Computed values

gaseous Hf(MeCp)(NMe2), name: (dimethylamido)(methylcyclopentadienyl)hafnium | ωB97X-D3(BJ) (remark: a ground state's spin is unsure) | Hirshfeld charge on the Hf atom 0.33 e | Hirshfeld charge on the methylcyclopentadienyl ligand -0.12 e | Hirshfeld charge on the dimethylamido ligand -0.22 e
a single Ru adatom at a B step (with a triangular microfacet), with Co in every third site of its edge, of Ru(0001) | transition-state theory on r2SCAN+rVV10 with PBEsol's prefactor (remark: this method missed its lab check on barriers; the program warned about an electronic state; functionals disagree on its spin; the added element's arrangement is assumed) | rate per path of hopping along the step's foot (25 °C) 59 s⁻¹ | rate per path of hopping along the step's foot (100 °C) 7100 s⁻¹ | rate per path of hopping along the step's foot (250 °C) 1.7e+06 s⁻¹ | rate per path of hopping along the step's foot (400 °C) 3.4e+07 s⁻¹
first transition state in the aqueous cleavage of the Ge-Ge bond of Ge(OGeH3)3-GeH3 (a cluster model of germanium under its native oxide) by water, 3 further explicit waters, in pure water, associative path; at this point: Ge-O forms and 2 H transfers | B3LYP-D4/C-PCM | Ge-Ge distance (bond to the leaving group) 2.441 Å | magnitude of the imaginary frequency 741 cm-1 | Ge-O distance (forming bond) 2.019 Å | angle between the forming bond and the bond to the leaving group 92 degrees
zincblende AlP in #216, boron substituting for phosphorus (B_P), defect charge of -2 | DFT-HSE06 | distance from B to Al (the 4 nearest Al) 2.06 Å | stretching force constant between B and Al (the 4 nearest Al) 8.6 eV/Å²
gaseous AlEt2⁻, singlet, anion of: diethylaluminium | ωB97X-D3(BJ) | Al-C distance (center to ligand) 2.049 Å | C-Al-C angle 97 degrees
unsupported (101) slab of rutile GeO2 (space group P42/mnm) containing 6 cation layers, -2% equibiaxial strain, adsorbate-free | one-shot HSE06 on r2SCAN+rVV10 orbitals and geometries (remark: this method missed its lab check; the k-mesh can miss a band edge) | ionisation energy (from the bulk band edge, mean of both faces) 8.96 eV
α-cristobalite SiO2(101) with 4.9 single silanols per nm², surface O atom (bonded to Si, and to V of the adsorbate; 0.4 Å below the adsorbate-free surface's top heavy atom) beside the adsorbed product of the step O-H* + VO(OiPr)3 → O-VO(OiPr)2* + iPrOH, coverage 0.61 per nm² | r2SCAN on r2SCAN+rVV10 geometries (remark: the product may have lower forms) | Bader charge of O (ground state) -1.36 e | Bader charge of O (with the core hole, counting its charge) -0.81 e
amorphous SiOCN (hydrogen content 11 at.%, cell composition Si40O40N18C10H14), one Xe atom, at the limiting constriction of one cell, ringed by 9 Si, 2 C, 4 N and 3 O atoms, centre 1.67 Å from the nearest atom of the unperturbed matrix, nearest contact Xe–H at 2.48 Å | rev-vdW-DF2 on r2SCAN+rVV10 geometries (remark: not checked against measurements; the glass is a bond-switching model) | barrier to permeation (highest point of the easiest path through the glass, relative to the free gas) 2.64 eV | barrier to diffusion (highest point of the easiest path through the glass, relative to the lowest site) 3.01 eV
PO adsorbed on θ-CuAl2(001) with Al termination | rev-vdW-DF2 (remark: this method missed its lab check) | formation energy (against H2O(g), PH3(g) and H2(g)) -1.85 eV
TiSi2 in #70, niobium substituting for silicon (Nb_Si) | optB86b-vdW on r2SCAN geometries (remark: not checked against measurements) | solution energy (against bulk Nb and bulk Si) 1.46 eV
hydroxylated m-ZrO2(-111), bridging OH coverage 4.5 nm⁻², reaction O-H* + MoO2Cl2 → O-MoO2Cl* + HCl at a full inhibitor layer of ethanol (bound by EtOH + OH* → C2H5O* + H2O; 4.5 per nm²), less one molecule per cell,, 1.33 nm² surface unit cell, gas-phase pressure of 10 Pa | transition-state theory on ωB97M-V//r2SCAN+rVV10 (remark: not checked against measurements; a higher saddle may lie on the way; an unconfirmed saddle; the separated products may be too high; with estimated vibrations) | log10 of the net rate per site in s⁻¹, ignoring competing reactions (250 °C) 4.2 | log10 of the net rate per site in s⁻¹, ignoring competing reactions (400 °C) 4.2 | log10 of the net rate per site in s⁻¹, ignoring competing reactions (550 °C) 4.1
interfacial In in the Cu(111)/N-TaN(0001) coincidence interface (N-terminated TaN, WC structure type), Γ = 1/0.66 atoms/nm², 4:3 interface supercell, twisted by 30°, TaN lattice strained -0.6% and -0.6% | RPBE (remark: not checked against measurements; an idealized interface, with no sites tried inside the TaN) | segregation energy from a substitutional site in bulk Cu (negative if bound) (most stable site) -0.07 eV
amorphous Al2O3 surface with OH at an areal density of 7.2 nm⁻², N atom (bonded to H and 2 C, and to Al of the surface) of intact adsorbed HNEt2, coverage 0.90 × 10¹⁴ cm⁻² | HSE06 ΔSCF on r2SCAN+rVV10 geometries (remark: one small patch, and a learned potential made the glass; the surface is metastable, as it has a lower form) | core-level N 1s binding energy (from the vacuum level of the adsorbate-free surface, calibrated to one measured line) 405.74 eV
diamond cubic Si in Fd-3m, In on Si's site next to interstitial C, in its lowest form at each charge | DFT-r2SCAN | transition level above valence band (0/-1) 0.42 eV | pressure coefficient of the transition level's height above the valence band (0/-1) -7 meV/GPa | pressure coefficient of the transition level's depth below the conduction band (0/-1) -10 meV/GPa
C-type Y2O3, hydrogen interstitial (H_i), ground-state configuration in each charge state | DD-r2SCAN (remark: not checked against measurements) | relaxation volume (charge +1, Fermi level at the valence band top) 2.5 Å³ | relaxation volume (charge +1, Fermi level at the conduction band bottom) 7.1 Å³ | slope of the formation energy with tensile biaxial strain in the (001) plane (charge +1, Fermi level at the valence band top, minimum over orientations) -44 meV/% | slope of the formation energy with tensile biaxial strain in the (001) plane (charge +1, Fermi level at the valence band top, maximum over orientations) 15 meV/% | slope of the formation energy with tensile strain under uniaxial stress along [110] (charge +1, Fermi level at the valence band top, minimum over orientations) -29 meV/% | slope of the formation energy with tensile strain under uniaxial stress along [110] (charge +1, Fermi level at the valence band top, maximum over orientations) 17 meV/%
VAl3(110) slab in #139, outer planes as cut: AlV/Al2/AlV/Al2 at depths of 0.0/1.3/2.7/4.0 Å, axes: 3.8 × 3.8 × 8.3 Å | rev-vdW-DF2 (remark: not checked against measurements) | work function 4.56 eV
gas-phase dissociative ionization e⁻ + Hf(NH2)3(NMe2) → Hf(NH2)3⁺ + NMe2 + 2 e⁻ | B2GP-PLYP-D3(BJ)//ωB97X-D3(BJ) (remark: not checked against measurements) | thermochemical threshold energy at 0 K 9.92 eV
gaseous VO2Cl, name: chlorodioxovanadium | ωB97M-V//ωB97X-D3(BJ) (remark: not checked against measurements; unsure, as CCSD(T) disagrees) | vertical electron affinity 2.81 eV
Ta in Im-3m, Li on Ta's site | RPBE (remark: the same calculation in PBEsol missed its lab check) | isotropic principal value of the elastic dipole (positive if it expands the crystal) -3.4 eV
an O vacancy with added F near the interface of HfO2/SiO2 on Si0.75Ge0.25(001) strained to Si, 0.1 Å into the amorphous SiO2 from interface 1, the upper (001) face of Si0.75Ge0.25 against SiO2 | TASK (remark: one site in one model; a metastable level in HSE06; the same calculation in HSE06 missed its lab check) | transition level above valence band of Si0.75Ge0.25 (+1/0) 0.50 eV
monoclinic HfO2(-111) with hydroxyl coverages of 2.3 OH/nm² (terminal) and 2.3 OH/nm² (bridging), reaction O-H* + SiCl4 → O-SiCl3* + HCl (first ligand exchange), 1.31 nm² supercell | r2SCAN+rVV10 (remark: this method missed its lab check on barriers; a higher saddle may lie on the way; no saddle was found) | activation barrier (from the start of the path) 1.51 eV
H-free a-SiO_xC_y with 9 at.% C (cell composition Si42C10O64), reaction Si-C + HF → Si-F + H-C of one molecule with one Si-C bond, for one 2.05 Å bond picked to give a low-energy transition state, where C bonded to 4 Si (at 100°, 101° and 113° to the bond) is displaced from Si bonded to 2 O and 2 C | transition-state theory on r2SCAN+rVV10 (remark: not checked against measurements; the glass is a bond-switching model; no tunnelling or back reaction) | log10 of the prefactor in s⁻¹ (including the zero-point term, 25 °C) 12.6 | log10 of the rate constant in s⁻¹ (once the molecule is beside the bond, 400 °C) 2.8 | log10 of the rate per bond in s⁻¹ (in equilibrium with the gas at 1 bar, 400 °C) -0.8 | log10 of the prefactor in s⁻¹ (including the zero-point term, 400 °C) 12.1 | log10 of the rate constant in s⁻¹ (once the molecule is beside the bond, 900 °C) 6.6 | log10 of the rate per bond in s⁻¹ (in equilibrium with the gas at 1 bar, 900 °C) 2.0
non-crystalline In–Ga–Zn oxide with [In]:[Ga]:[Zn] = 2:1:3, O atom (bonded to 1 In and 3 Zn; 2.84 Å from the defect) at an O vacancy holding one H (charge +1; as H on metal; the missing O was bonded to 2 In and 1 Zn; nearest metals Zn at 1.8 Å, In at 2.0 Å, In at 2.3 Å, In at 3.3 Å and Zn at 3.5 Å) | LAK on r2SCAN geometries (remark: such values missed their lab check; a learned potential made the glass) | quadrupole coupling C_Q of ¹⁷O -2.04 MHz
Gd,F-codoped polar orthorhombic ZrO2 (Pca2₁) with Gd on 6.25% of cation sites and F on 3.12% of anion sites, mechanically free, single SQS configuration Zr30Gd2O62F2, uniform polarization flip, spacer layers turn polar and polar layers turn into spacers | DFT (LDA) (remark: not checked against measurements) | switching barrier 47.0 meV per formula unit | energy of the reversed state relative to the start, with the dopants left in place 32.0 meV per formula unit | spontaneous polarization (half the charge switched along c) 52.3 μC/cm²
a free-standing (101) film of 6 cation layers cut from rutile (P42/mnm) TiO2, 2×1 cell, with 7 H2O taken up on each face per 50 Å² cell | r2SCAN on r2SCAN+rVV10 geometries (remark: the same calculation in r2SCAN+rVV10 missed its lab check) | surface energy (mean of both faces, relative to the crystal and free H2O at 0 K) -0.90 J/m² | energy change from the bare film (per H2O taken up, negative if favorable) -0.953 eV
4H-SiC in #186, sulfur substituting for silicon (S_Si), at a cubic (k) Si lattice site, total spin moment 0 μB in the +2 charge state and 1 μB in the +1 charge state | DFT-r2SCAN (remark: the same atoms are lower as another defect; the carrier changes its orbital on the way; from an extrapolated curve; such barriers missed their lab check, and real ones can be far lower) | classical capture barrier from the configuration-coordinate curves (electron capture at charge +2) 0.00 eV | Marcus capture barrier (electron capture at charge +2) 0.00 eV | Marcus capture barrier (hole capture at charge +1) 0.06 eV
Nb2InC MAX phase, r2SCAN-optimized geometry | DFT-r2SCAN | mean Fermi velocity 5.41 ×10⁵ m/s
the aqueous cleavage of the Si-N bond of Si(NH2)3-NHSiF3 (a cluster model of silicon nitride) by OH⁻, 3 further explicit waters, etchant at 1 mol/L, associative path | LC-ωPBE-D3(BJ)/SMD//B3LYP-D4 (remark: this method missed its lab check; ωB97M-V's Si-N barriers are far below those from measured etch rates) | Gibbs energy barrier at 25 °C (largest rise from the reactants or any minimum reached first) 73.2 kJ/mol | log10 of the Eyring rate per bond in s⁻¹ (25 °C, 1 mol/L of etchant) 0.0
Zr-doped polar orthorhombic (Pca2_1) HfO2 with Zr on 75% of cation sites, the dopants filling adjacent cation planes normal to the polar phase's c axis in turn, zero stress, Zr24Hf8O64 supercell, homogeneous polarization switching via the tetragonal phase | HSE06 on r2SCAN+rVV10 geometries (remark: not checked against measurements) | switching barrier 50.0 meV per formula unit
single Ti atom on suspended single-layer 1H-NbS2 with one V_S in the top face, adsorbed from above | rev-vdW-DF2 (remark: the same calculation in r2SCAN+rVV10 missed its lab check) | height above the sheet's mid-plane 2.07 Å
gas-phase reaction NbF5 + H2 → NbHF4 + HF | ωB97M-V//PBE0-D3(BJ) (remark: not checked against measurements) | reaction enthalpy at 298 K 151.6 kJ/mol | Gibbs energy of reaction at 298 K and 1 bar 142 kJ/mol | Gibbs energy of reaction at 500 K and 1 bar 135 kJ/mol | Gibbs energy of reaction at 700 K and 1 bar 129 kJ/mol
W(110) (clean surface), reaction Mo(PhEt)2 → C16H19Mo* + H* (by C-H scission; Mo(PhEt)2 = bis(ethylbenzene)molybdenum) at a full inhibitor layer of (dimethylamino)trimethylsilane (bound by SiMe3(NMe2) → SiC5H14N* + ½ H2; 2.0 per nm²), surface cell area 1.48 nm² | r2SCAN+rVV10 (remark: not checked against measurements; an unconfirmed saddle; other bonds change too; the inhibitors move aside, over an unknown barrier) | activation barrier (from the adsorbed state) 1.18 eV